Relaxed structures from a DFT study of these cases:
- tricarbonyl(1,3-cyclohexadiene)ruthenium adsorbed on a disordered RuO2 layer on Ru(0001), with 3.8 OH per nm² (a model of ruthenium's native oxide)
- the reaction Ru(chd)(CO)3 → RuC9H8O3* (in which its C bonds to the surface's O; Ru(chd)(CO)3 = tricarbonyl(1,3-cyclohexadiene)ruthenium) on a disordered RuO2 layer on Ru(0001), with 3.8 OH per nm² (a model of ruthenium's native oxide)
- the reaction Ru(chd)(CO)3 → Ru(chd)(CO)2* + CO (Ru(chd)(CO)3 = tricarbonyl(1,3-cyclohexadiene)ruthenium) on a disordered RuO2 layer on Ru(0001), with 3.8 OH per nm² (a model of ruthenium's native oxide)
- the reaction Ru(chd)(CO)3 → Ru(chd)(CO)2* + CO* (Ru(chd)(CO)3 = tricarbonyl(1,3-cyclohexadiene)ruthenium) on a disordered RuO2 layer on Ru(0001), with 3.8 OH per nm² (a model of ruthenium's native oxide)
- the reaction Ru(chd)(CO)3 → C9H7O3Ru* + H* (by C-H scission; Ru(chd)(CO)3 = tricarbonyl(1,3-cyclohexadiene)ruthenium) on a disordered RuO2 layer on Ru(0001), with 3.8 OH per nm² (a model of ruthenium's native oxide)
- the reaction O-H* + Ru(chd)(CO)3 → O-Ru(CO)3(chd·H)* (Ru(chd)(CO)3 = tricarbonyl(1,3-cyclohexadiene)ruthenium) on a disordered RuO2 layer on Ru(0001), with 3.8 OH per nm² (a model of ruthenium's native oxide)
- the reaction Ru(chd)(CO)3 → Ru(CO)3* + chd* (Ru(chd)(CO)3 = tricarbonyl(1,3-cyclohexadiene)ruthenium) on a disordered RuO2 layer on Ru(0001), with 3.8 OH per nm² (a model of ruthenium's native oxide)

They can include metastable forms and reference structures, such as a clean host or a free molecule. Learned potentials proposed many of the starting structures, and made any amorphous part.

A slab (C9H14O38Ru92, net moment 1.4 μB), relaxed in r2SCAN+rVV10 with the first 25 atoms held:
153
Lattice="13.485 0 0 -6.7425 11.6784 0 0 0 30" pbc="T T F"
Ru 1.348 0.779 6
Ru 4.045 0.779 6
Ru 6.742 0.779 6
Ru 9.44 0.779 6
Ru 12.136 0.779 6
Ru 0 3.114 6
Ru 2.697 3.114 6
Ru 5.394 3.114 6
Ru 8.091 3.114 6
Ru 10.788 3.114 6
Ru -1.348 5.45 6
Ru 1.348 5.45 6
Ru 4.045 5.45 6
Ru 6.742 5.45 6
Ru 9.44 5.45 6
Ru -2.697 7.786 6
Ru 0 7.786 6
Ru 2.697 7.786 6
Ru 5.394 7.786 6
Ru 8.091 7.786 6
Ru -4.045 10.121 6
Ru -1.348 10.121 6
Ru 1.348 10.121 6
Ru 4.045 10.121 6
Ru 6.742 10.121 6
Ru 5.384 1.562 8.033
Ru 1.341 3.897 8.026
Ru 4.037 3.899 8.041
Ru 9.432 3.881 8.013
Ru -2.681 6.224 8.023
Ru -0.02 6.244 8.032
Ru 2.729 6.235 8.049
Ru -4.043 8.547 8.038
Ru -1.347 8.571 8.047
Ru 1.353 8.567 8.033
Ru 6.744 8.56 8.017
Ru -5.375 10.916 8.039
Ru -2.703 10.892 8.039
Ru 0.005 1.537 8.066
Ru 8.099 1.546 8.066
Ru 10.782 1.542 8.072
Ru 2.67 1.568 8.078
Ru -1.359 3.894 8.057
Ru 6.744 3.883 8.061
Ru 5.41 6.21 8.075
Ru 8.076 6.234 8.056
Ru 4.073 8.59 8.064
Ru -0.003 10.892 8.059
Ru 2.712 10.887 8.1
Ru 5.391 10.913 8.07
Ru 9.437 5.416 10.043
Ru 1.34 5.526 10.023
Ru 6.683 0.754 10.107
Ru 4.035 0.877 10.117
Ru 5.398 3.088 10.117
Ru 8.092 3.056 10.115
Ru 10.741 3.092 10.054
Ru -0.029 3.184 10.072
Ru 2.605 3.168 10.148
Ru 6.774 5.367 10.146
Ru -2.693 7.737 10.082
Ru 5.423 7.695 10.149
Ru -0.019 7.797 10.109
Ru 2.771 7.792 10.091
Ru 8.161 7.78 10.121
Ru 1.245 10.026 10.147
Ru -3.996 10.066 10.103
Ru 6.821 10.255 10.065
Ru 1.31 0.831 10.213
Ru 9.438 0.846 10.204
Ru 12.166 0.807 10.184
Ru -1.305 5.435 10.165
Ru 4.1 5.457 10.159
Ru -1.303 10.127 10.159
Ru 4.25 10.054 10.285
O 2.599 10.76 11.389
O -0.605 4.241 11.769
O -2.727 9.896 11.817
O 8.901 2.152 11.926
O 6.595 0.578 12.031
O 3.998 1.324 11.998
O 9.465 5.062 11.961
O 1.157 6.072 11.983
O 2.241 3.47 12.111
O 5.662 7.401 12.057
O 8.435 7.651 12.137
O 2.953 7.959 12.063
O 11.882 1.102 12.209
Ru 6.81 8.936 12.242
O 5.069 9.962 12.232
O 1.287 1.012 12.251
O 6.87 4.892 12.281
Ru -3.917 11.519 12.347
Ru 4.114 3.294 12.356
O 4.142 5.306 12.387
Ru 6.514 11.364 12.39
Ru 6.888 2.472 12.462
Ru -3 8.043 12.605
Ru -2.176 5.471 12.693
Ru -0.298 7.471 12.655
Ru 1.663 9.374 12.67
Ru -0.823 10.45 12.789
O -5.403 10.258 12.918
Ru 0.84 4.533 13.15
Ru 8.247 5.929 13.233
Ru 2.629 6.444 13.229
O 10.989 3.67 13.342
O 5.381 2.815 13.547
Ru 5.761 6.06 13.46
O -1.442 8.702 13.568
Ru 12.054 2.087 13.832
Ru 9.319 2.718 13.758
O -0.568 5.815 13.773
O -3.395 6.534 13.796
O 1.262 7.824 13.811
O 0.743 10.562 13.804
O -2.476 11.255 13.885
H 7.717 0.726 14.105
O 0.115 3.008 14.057
H 4.517 0.472 14.163
O 7.648 1.697 14.232
O 12.879 0.274 14.4
O 4.218 7.002 14.398
O 7.147 7.135 14.406
O 8.375 4.296 14.484
O 2.264 4.91 14.594
H 7.48 4.084 14.835
H 5.444 11.406 14.796
O 10.533 1.904 14.912
O 5.829 4.928 15.154
H -4.333 8.586 15.227
H 4.116 6.595 15.27
H 1.824 5.231 15.392
H 9.277 6.12 15.804
O 4.844 9.473 15.853
C 5.535 8.575 16.039
C -4.447 8.268 16.257
C 5.992 5.443 16.359
Ru 6.884 7.358 16.497
C 9.081 6.848 16.577
H -4.966 10.198 16.936
C -4.779 9.168 17.227
O 5.82 4.802 17.372
C 8.795 6.46 17.862
H 8.671 5.403 18.075
C 6.246 7.443 18.245
C -4.666 8.879 18.693
C 9.008 7.384 19.026
H -3.809 9.452 19.064
H 7.955 9.291 19.22
H -3.444 7.203 19.346
O 5.792 7.486 19.297
H 8.383 7.092 19.87

A slab (C9H14O38Ru92, net moment 1.9 μB), relaxed in r2SCAN+rVV10 with the first 25 atoms held:
153
Lattice="13.485 0 0 -6.7425 11.6784 0 0 0 30" pbc="T T F"
Ru 1.348 0.779 6
Ru 4.045 0.779 6
Ru 6.742 0.779 6
Ru 9.44 0.779 6
Ru 12.136 0.779 6
Ru 0 3.114 6
Ru 2.697 3.114 6
Ru 5.394 3.114 6
Ru 8.091 3.114 6
Ru 10.788 3.114 6
Ru -1.348 5.45 6
Ru 1.348 5.45 6
Ru 4.045 5.45 6
Ru 6.742 5.45 6
Ru 9.44 5.45 6
Ru -2.697 7.786 6
Ru 0 7.786 6
Ru 2.697 7.786 6
Ru 5.394 7.786 6
Ru 8.091 7.786 6
Ru -4.045 10.121 6
Ru -1.348 10.121 6
Ru 1.348 10.121 6
Ru 4.045 10.121 6
Ru 6.742 10.121 6
Ru 5.386 1.56 8.031
Ru 1.338 3.901 8.025
Ru 4.037 3.902 8.041
Ru 9.431 3.879 8.013
Ru -2.679 6.226 8.021
Ru -0.017 6.245 8.034
Ru -4.044 8.546 8.04
Ru -1.345 8.571 8.049
Ru 1.353 8.568 8.035
Ru 6.744 8.558 8.019
Ru -5.375 10.917 8.041
Ru -2.702 10.89 8.041
Ru 0.005 1.538 8.068
Ru 8.096 1.547 8.067
Ru 10.782 1.543 8.073
Ru 2.668 1.563 8.072
Ru -1.359 3.895 8.055
Ru 6.744 3.881 8.058
Ru 2.729 6.235 8.05
Ru 5.409 6.211 8.074
Ru 8.074 6.238 8.051
Ru 4.076 8.591 8.067
Ru -0.002 10.895 8.063
Ru 2.714 10.887 8.102
Ru 5.392 10.915 8.07
Ru 9.443 5.422 10.025
Ru 1.344 5.526 10.028
Ru 6.68 0.755 10.117
Ru 4.036 0.872 10.11
Ru 5.39 3.084 10.109
Ru 8.101 3.058 10.113
Ru 10.742 3.092 10.055
Ru -0.031 3.19 10.075
Ru 2.603 3.172 10.125
Ru 6.775 5.361 10.14
Ru -2.689 7.739 10.082
Ru -0.016 7.797 10.115
Ru 2.776 7.792 10.095
Ru 8.169 7.777 10.129
Ru 1.25 10.029 10.146
Ru -3.996 10.066 10.105
Ru 6.821 10.256 10.063
Ru 1.312 0.832 10.22
Ru 9.431 0.848 10.201
Ru 12.167 0.811 10.182
Ru -1.306 5.439 10.164
Ru 4.104 5.455 10.16
Ru 5.427 7.693 10.153
Ru -1.301 10.125 10.161
Ru 4.253 10.053 10.284
O 2.608 10.768 11.387
O -0.584 4.259 11.776
O -2.715 9.886 11.823
O 8.847 2.19 11.937
O 9.525 5.087 11.93
O 6.554 0.586 12.043
O 4.008 1.317 11.995
O 1.186 6.08 11.995
O 2.26 3.463 12.102
O 5.686 7.399 12.069
O 8.445 7.656 12.143
O 2.983 7.964 12.067
O 11.892 1.108 12.211
Ru 6.827 8.939 12.235
O 5.08 9.963 12.239
O 1.299 1.014 12.257
Ru 4.13 3.261 12.344
O 6.884 4.837 12.255
Ru -3.907 11.513 12.349
O 4.173 5.288 12.392
Ru 6.525 11.368 12.39
Ru 6.84 2.481 12.484
Ru -2.989 8.034 12.62
Ru -2.139 5.485 12.711
Ru -0.275 7.481 12.677
Ru 1.683 9.375 12.664
Ru -0.811 10.447 12.79
O -5.39 10.26 12.918
Ru 0.866 4.538 13.153
Ru 8.286 5.854 13.227
Ru 2.661 6.451 13.234
O 10.999 3.672 13.331
Ru 5.796 6.026 13.433
O -1.431 8.699 13.588
O 5.321 2.799 13.679
Ru 12.063 2.087 13.828
Ru 9.307 2.771 13.772
O -0.533 5.819 13.795
O -3.392 6.531 13.813
O 1.301 7.829 13.821
O 0.763 10.565 13.799
O -2.449 11.267 13.883
O 0.131 3 14.036
H 4.551 0.494 14.124
H 7.735 0.752 14.103
O 7.644 1.721 14.229
O 8.429 4.281 14.325
O 12.862 0.25 14.417
O 4.277 6.985 14.432
O 7.214 6.991 14.472
O 2.28 4.926 14.619
H 5.365 11.417 14.738
H 5.63 3.809 14.831
O 10.537 1.902 14.897
O 5.776 4.781 15.096
H 5.641 8.693 15.101
H 4.154 6.494 15.256
H 8.103 9.244 15.253
H 1.798 5.27 15.382
C 6.105 8.832 16.07
C 7.524 9.131 16.161
C 6.394 4.995 16.341
C 8.915 5.977 16.55
Ru 7.263 6.866 16.551
O 9.932 5.477 16.669
O 6.37 4.101 17.133
H 4.371 8.226 17.115
C 5.394 8.575 17.21
C 8.107 9.158 17.398
H -4.297 9.235 17.462
C 7.175 6.537 18.395
C 5.822 9.093 18.552
C 7.329 9.422 18.653
H 5.232 10.001 18.718
H -6.022 10.489 18.864
H 5.518 8.406 19.343
O 7.11 6.264 19.505
H 7.785 8.903 19.497

A slab (C9H14O38Ru92, net moment 4 μB), relaxed in r2SCAN+rVV10 with the first 25 atoms held:
153
Lattice="13.485 0 0 -6.7425 11.6784 0 0 0 30" pbc="T T F"
Ru 1.348 0.779 6
Ru 4.045 0.779 6
Ru 6.742 0.779 6
Ru 9.44 0.779 6
Ru 12.136 0.779 6
Ru 0 3.114 6
Ru 2.697 3.114 6
Ru 5.394 3.114 6
Ru 8.091 3.114 6
Ru 10.788 3.114 6
Ru -1.348 5.45 6
Ru 1.348 5.45 6
Ru 4.045 5.45 6
Ru 6.742 5.45 6
Ru 9.44 5.45 6
Ru -2.697 7.786 6
Ru 0 7.786 6
Ru 2.697 7.786 6
Ru 5.394 7.786 6
Ru 8.091 7.786 6
Ru -4.045 10.121 6
Ru -1.348 10.121 6
Ru 1.348 10.121 6
Ru 4.045 10.121 6
Ru 6.742 10.121 6
Ru 5.386 1.561 8.03
Ru 1.338 3.898 8.026
Ru 4.035 3.901 8.041
Ru 9.433 3.88 8.013
Ru -2.68 6.225 8.022
Ru -0.018 6.244 8.035
Ru -4.043 8.545 8.04
Ru -1.346 8.569 8.049
Ru 1.354 8.567 8.037
Ru 6.744 8.559 8.017
Ru -5.373 10.917 8.038
Ru -2.702 10.89 8.039
Ru 0.006 1.538 8.07
Ru 8.099 1.548 8.065
Ru 10.783 1.544 8.072
Ru 2.667 1.566 8.074
Ru -1.359 3.895 8.058
Ru 6.745 3.882 8.062
Ru 2.73 6.236 8.054
Ru 5.411 6.208 8.074
Ru 8.074 6.237 8.054
Ru 4.073 8.589 8.066
Ru -0.001 10.893 8.058
Ru 2.714 10.888 8.102
Ru 5.393 10.914 8.069
Ru 9.439 5.42 10.035
Ru 1.345 5.527 10.029
Ru 6.685 0.754 10.109
Ru 4.035 0.871 10.103
Ru 5.386 3.087 10.107
Ru 8.094 3.058 10.113
Ru 10.742 3.093 10.057
Ru -0.031 3.188 10.077
Ru 2.603 3.169 10.139
Ru 6.774 5.359 10.148
Ru -2.688 7.738 10.086
Ru 5.43 7.695 10.145
Ru -0.016 7.798 10.112
Ru 2.778 7.792 10.101
Ru 8.167 7.78 10.126
Ru 1.251 10.029 10.147
Ru -3.99 10.064 10.106
Ru 6.825 10.255 10.065
Ru 1.309 0.831 10.225
Ru 12.165 0.811 10.183
Ru 9.434 0.852 10.2
Ru -1.302 5.441 10.167
Ru 4.102 5.454 10.16
Ru -1.299 10.127 10.152
Ru 4.258 10.049 10.281
O 2.617 10.769 11.381
O -0.594 4.285 11.767
O -2.721 9.885 11.812
O 6.585 0.571 12.032
O 3.986 1.308 11.979
O 8.882 2.187 11.95
O 9.504 5.12 11.953
O 1.194 6.099 11.995
O 5.699 7.383 12.045
O 2.239 3.473 12.109
O 8.457 7.658 12.123
O 3.005 7.956 12.072
O 11.886 1.109 12.206
Ru 6.819 8.922 12.243
O 5.076 9.954 12.233
O 1.287 1.018 12.259
Ru 4.113 3.27 12.345
O 6.884 4.8 12.285
Ru -3.92 11.505 12.347
O 4.158 5.287 12.404
Ru 6.515 11.358 12.379
Ru 6.857 2.471 12.453
Ru -2.993 8.044 12.63
Ru -2.152 5.516 12.709
Ru -0.269 7.508 12.679
Ru 1.713 9.37 12.663
Ru -0.787 10.433 12.771
O -5.406 10.258 12.915
Ru 0.855 4.567 13.151
O 10.991 3.687 13.307
Ru 8.249 5.871 13.255
Ru 2.669 6.451 13.253
Ru 5.79 5.985 13.487
O 5.34 2.746 13.553
O -1.429 8.709 13.592
Ru 12.051 2.1 13.817
Ru 9.309 2.795 13.775
O -0.543 5.846 13.784
O -3.393 6.549 13.819
O 1.313 7.836 13.819
O 0.781 10.562 13.785
O -2.381 11.244 13.838
O 0.106 3.029 14.022
H 4.59 0.466 14.122
H 7.747 0.771 14.116
O 7.646 1.74 14.229
O 8.427 4.296 14.344
O 7.135 7.053 14.32
O 12.872 0.288 14.393
O 4.281 6.988 14.423
H 2.176 2.136 14.535
O 2.253 4.936 14.612
H 5.445 11.434 14.82
O 10.536 1.931 14.893
H 6.406 4.189 15.029
O 5.669 4.82 14.993
H -5.229 11.48 15.247
C 2.694 1.637 15.347
H 4.221 6.608 15.312
H 1.79 5.265 15.397
C 2.318 0.326 15.748
H 5.608 1.49 15.981
H 3.827 3.338 15.995
C 3.641 2.289 16.199
H -1.767 11.024 16.595
C 4.818 1.515 16.746
C -3.802 11.527 16.936
O 0.581 4.528 17.007
C 0.993 3.461 17.141
C 4.414 0.094 17.168
Ru 1.775 1.742 17.326
H -4.196 10.604 17.351
H 5.247 2.062 17.588
C 0.105 0.883 17.709
O 12.598 0.342 17.895
H -2.09 11.598 18.218
C 2.499 1.938 19.083
O 2.998 2.022 20.109

A slab (C9H14O38Ru92, net moment 2.6 μB), relaxed in r2SCAN+rVV10 with the first 25 atoms held:
153
Lattice="13.485 0 0 -6.7425 11.6784 0 0 0 30" pbc="T T F"
Ru 1.348 0.779 6
Ru 4.045 0.779 6
Ru 6.742 0.779 6
Ru 9.44 0.779 6
Ru 12.136 0.779 6
Ru 0 3.114 6
Ru 2.697 3.114 6
Ru 5.394 3.114 6
Ru 8.091 3.114 6
Ru 10.788 3.114 6
Ru -1.348 5.45 6
Ru 1.348 5.45 6
Ru 4.045 5.45 6
Ru 6.742 5.45 6
Ru 9.44 5.45 6
Ru -2.697 7.786 6
Ru 0 7.786 6
Ru 2.697 7.786 6
Ru 5.394 7.786 6
Ru 8.091 7.786 6
Ru -4.045 10.121 6
Ru -1.348 10.121 6
Ru 1.348 10.121 6
Ru 4.045 10.121 6
Ru 6.742 10.121 6
Ru 10.806 1.529 8.035
Ru 5.387 1.562 8.036
Ru -1.338 3.907 8.034
Ru 1.335 3.901 8.025
Ru 4.031 3.908 8.038
Ru 9.429 3.882 8.002
Ru -2.684 6.225 8.029
Ru -0.025 6.247 8.039
Ru -4.046 8.547 8.047
Ru -1.351 8.571 8.049
Ru 1.351 8.571 8.037
Ru 6.746 8.557 8.032
Ru -5.377 10.918 8.04
Ru -2.705 10.894 8.04
Ru 0.004 1.54 8.08
Ru 2.674 1.567 8.075
Ru 8.097 1.553 8.067
Ru 6.749 3.88 8.056
Ru 2.726 6.241 8.053
Ru 5.407 6.211 8.078
Ru 8.074 6.234 8.058
Ru 4.077 8.59 8.068
Ru -0.003 10.895 8.062
Ru 2.709 10.866 8.081
Ru 5.402 10.92 8.078
Ru 10.745 3.04 10.011
Ru 9.432 5.418 10.038
Ru 1.336 5.526 10.029
Ru 6.682 0.756 10.116
Ru 9.476 0.812 10.134
Ru 4.037 0.881 10.121
Ru 5.412 3.09 10.106
Ru -0.05 3.192 10.076
Ru 2.6 3.187 10.12
Ru 6.765 5.365 10.148
Ru -2.699 7.731 10.091
Ru -0.027 7.8 10.114
Ru 2.772 7.799 10.1
Ru 8.162 7.765 10.144
Ru 1.245 10.036 10.145
Ru -3.989 10.065 10.112
Ru 6.829 10.264 10.081
Ru 1.331 0.836 10.205
Ru 12.2 0.824 10.241
Ru 8.13 3.051 10.177
Ru -1.32 5.448 10.188
Ru 4.098 5.455 10.163
Ru 5.425 7.695 10.16
Ru -1.305 10.142 10.158
Ru 4.253 10.062 10.29
O 2.596 10.772 11.386
O 9.574 2.348 11.544
O -0.652 4.294 11.789
O -2.808 9.844 11.836
O 6.493 0.682 12.047
O 3.957 1.357 12.002
O 9.473 5.065 12.002
O 1.169 6.103 11.996
O 2.23 3.511 12.089
O 5.668 7.415 12.074
O 2.96 7.992 12.072
O 1.296 1.034 12.24
O 8.418 7.6 12.173
O 5.072 9.981 12.243
O 11.958 1.174 12.26
O 6.754 4.885 12.309
Ru 6.808 8.948 12.259
Ru 6.619 2.62 12.393
Ru 4.105 3.286 12.404
O 4.118 5.322 12.426
Ru 6.503 11.398 12.405
Ru -3.928 11.53 12.353
Ru -3.019 8.003 12.648
Ru -0.301 7.504 12.67
Ru 1.647 9.4 12.654
Ru -2.144 5.476 12.763
Ru -0.869 10.476 12.77
O -5.419 10.283 12.924
Ru 8.922 3.421 13.055
Ru 0.844 4.551 13.135
Ru 8.209 5.866 13.35
Ru 2.634 6.49 13.251
O 10.892 3.666 13.471
Ru 5.704 6.071 13.535
H 8.214 0.964 13.636
O -1.453 8.721 13.581
O 0.717 10.609 13.741
O 7.936 1.876 13.837
O 5.257 2.765 13.767
O -0.542 5.85 13.805
O 1.261 7.868 13.818
O 0.119 3.049 13.927
O -3.422 6.519 13.875
O -2.474 11.289 13.872
Ru 12.02 2.143 13.992
H 4.533 0.513 14.115
O 12.919 0.349 14.442
O 7.135 7.038 14.422
O 4.205 7.097 14.454
O 8.289 4.298 14.646
O 2.267 4.915 14.584
O 10.219 1.468 14.921
H 5.546 4.034 14.867
H 5.517 11.467 14.872
O 5.499 4.979 15.109
H 4.134 6.621 15.297
H 1.816 5.218 15.383
C 10.338 2.427 15.753
O 11.518 2.897 15.9
H 9.823 5.986 15.891
O 6.641 1.405 16.348
C 7.491 2.165 16.323
H 7.322 5.922 16.267
Ru 8.808 3.487 16.605
C 9.432 5.675 16.854
C 7.99 5.651 17.077
H -2.172 5.064 17.608
C 10.26 5.2 17.833
C 9.26 2.582 18.143
C 7.501 5.137 18.239
H 6.431 4.971 18.32
O 9.546 1.974 19.073
C 9.838 5.165 19.274
C 8.316 5.007 19.491
H -3.31 6.121 19.693
H 10.388 4.398 19.819
H 8.089 4.062 19.991
H 7.957 5.781 20.179

A slab (C9H14O38Ru92, net moment 4.9 μB), relaxed in r2SCAN+rVV10 with the first 25 atoms held:
153
Lattice="13.485 0 0 -6.7425 11.6784 0 0 0 30" pbc="T T F"
Ru 1.348 0.779 6
Ru 4.045 0.779 6
Ru 6.742 0.779 6
Ru 9.44 0.779 6
Ru 12.136 0.779 6
Ru 0 3.114 6
Ru 2.697 3.114 6
Ru 5.394 3.114 6
Ru 8.091 3.114 6
Ru 10.788 3.114 6
Ru -1.348 5.45 6
Ru 1.348 5.45 6
Ru 4.045 5.45 6
Ru 6.742 5.45 6
Ru 9.44 5.45 6
Ru -2.697 7.786 6
Ru 0 7.786 6
Ru 2.697 7.786 6
Ru 5.394 7.786 6
Ru 8.091 7.786 6
Ru -4.045 10.121 6
Ru -1.348 10.121 6
Ru 1.348 10.121 6
Ru 4.045 10.121 6
Ru 6.742 10.121 6
Ru 5.397 1.561 8.031
Ru -1.353 3.895 8.043
Ru 1.342 3.886 8.033
Ru 4.027 3.895 8.037
Ru 6.744 3.887 8.037
Ru 9.433 3.882 8.013
Ru -2.687 6.23 8.033
Ru -0.024 6.243 8.033
Ru 1.356 8.565 8.031
Ru 6.743 8.558 8.021
Ru -5.38 10.899 8.033
Ru -2.7 10.904 8.035
Ru 0.003 10.894 8.046
Ru -0.001 1.548 8.062
Ru 8.1 1.549 8.063
Ru 10.793 1.538 8.054
Ru 2.687 1.588 8.052
Ru 2.728 6.233 8.059
Ru 5.405 6.206 8.075
Ru 8.079 6.236 8.062
Ru -4.043 8.559 8.08
Ru -1.357 8.566 8.05
Ru 4.071 8.58 8.077
Ru 2.713 10.875 8.074
Ru 5.397 10.909 8.085
Ru 1.327 5.509 10.027
Ru 1.342 0.786 10.093
Ru 4.038 0.844 10.077
Ru 6.697 0.751 10.105
Ru 5.448 3.059 10.103
Ru 10.705 3.054 10.059
Ru -0.051 3.184 10.075
Ru 6.767 5.37 10.131
Ru 9.434 5.434 10.053
Ru -2.674 7.733 10.141
Ru -0.009 7.798 10.107
Ru 2.773 7.77 10.122
Ru 8.141 7.769 10.143
Ru 1.258 10.036 10.128
Ru -3.964 10.123 10.134
Ru -1.29 10.167 10.104
Ru 6.815 10.222 10.093
Ru 9.454 0.84 10.166
Ru 12.184 0.821 10.192
Ru 8.106 3.024 10.179
Ru 2.57 3.156 10.217
Ru -1.311 5.437 10.16
Ru 4.099 5.419 10.174
Ru 5.413 7.682 10.158
Ru 4.224 10.042 10.287
O 2.604 10.77 11.368
O 9.452 2.384 11.634
O -0.717 4.24 11.772
O -3.03 10.061 11.945
O 6.531 0.73 12.037
O 3.936 1.232 12.009
O 9.442 5.142 11.974
O 1.149 6.001 11.993
O 1.211 0.813 12.075
O 5.592 7.382 12.074
O 2.985 7.843 12.091
O 11.85 1.118 12.18
O 2.115 3.357 12.158
O 8.323 7.657 12.164
O 4.95 9.921 12.25
Ru 6.644 2.697 12.304
Ru 4.092 3.176 12.272
O 6.804 4.836 12.269
Ru 6.717 8.91 12.278
O 4.094 5.197 12.413
Ru 6.383 11.322 12.413
Ru -0.294 7.47 12.607
Ru -3.188 8.164 12.625
Ru 1.705 9.305 12.604
Ru -2.235 5.557 12.71
Ru -0.845 10.47 12.682
Ru -3.991 11.577 12.771
O -5.61 10.236 13.103
Ru 0.738 4.487 13.164
Ru 8.169 5.89 13.276
Ru 2.592 6.361 13.27
O -1.488 8.722 13.425
Ru 5.697 5.958 13.489
Ru 9.109 3.014 13.648
O 10.906 3.848 13.579
O 0.748 10.548 13.63
Ru 11.844 2.1 13.799
O -0.603 5.86 13.764
O -3.466 6.633 13.798
O 1.247 7.787 13.777
O -2.21 11.324 13.95
H 4.843 0.564 14.013
H 7.509 1.046 14.039
O -0.024 2.947 13.974
O 7.37 2.008 14.112
O 12.593 0.256 14.419
O 3.843 2.61 14.412
O 7.011 7.009 14.388
O 2.199 1.017 14.45
O 4.177 6.863 14.503
O 10.157 1.741 14.564
O 8.344 4.414 14.551
H 5.067 11.416 14.649
O 2.049 4.924 14.709
C 2.985 1.911 14.925
O 5.604 4.633 14.868
H 6.476 4.218 15.002
H -3.962 10.088 15.08
H 4.114 6.34 15.317
H 1.505 5.394 15.357
H -6.139 10.729 15.56
C -4.141 10.092 16.155
H -2.189 11.095 16.446
H -3.849 9.093 16.503
C -5.626 10.359 16.451
Ru 2.235 1.434 16.725
C 0.85 2.722 16.662
H 7.347 9.422 16.705
O 0.047 3.519 16.816
C -3.204 11.053 16.823
C -5.858 11.314 17.587
C 3.2 2.691 17.679
H 6.594 11.543 17.827
C -3.494 11.589 18.062
O 3.784 3.499 18.24
C 1.867 0.006 18.486
H 4.028 0.324 18.69
H 1.625 0.484 19.426
